At the DFT-PBEsol level, KTlIn2C2 (P-6m2, hexagonal) shows a density of 6.494 g/cc, an average nearest-neighbor distance of 2.549 angstrom, an a of 3.747 angstrom, a c lattice constant of 10.45 angstrom and an average K-site bond length (12 nearest neighbors) of 3.339 angstrom.

According to DFT-PBE, ErCo4B (P6/mmm, hexagonal) has a cell volume per atom of 12 Å3/atom.

According to PET-OMAD-S (machine-learned potential), GaAlSb2 (R3m, rhombohedral) (+2.4% (0001) biaxial strain) (remark: without LO-TO splitting) has a highest optical phonon frequency at Γ of 312 cm⁻¹.

According to DFT-PBEsol, Cu4Al3 (C2/m, monoclinic) (-1% (001) biaxial strain) has a cell volume per atom of 13 Å3/atom.

According to PET-OMAD-S (machine-learned potential), Sr3ZrHfTiO9 (Amm2, orthorhombic) (at p = 5 GPa) has a cell volume per atom of 13 Å3/atom.

At the DFT-PBE level, hexagonal close-packed Al shows a bulk modulus B of 75 GPa. In experiments on Al (Fm-3m), the bulk modulus is 75 GPa (293 K).

According to SCAN, Ce2BiO2 (I4/mmm) (remark: doubtful: the average over energy may be far from the value at the Fermi level itself, and can even change the other way) has a density of states N(E) averaged over approximately E_F ± 0.2 eV of 1.003 states/eV per atom.

According to PET-OMAD-S (machine-learned potential), SrHfRu2Ge2 (Pmn2_1, orthorhombic) has a cell volume per atom of 18 Å3/atom.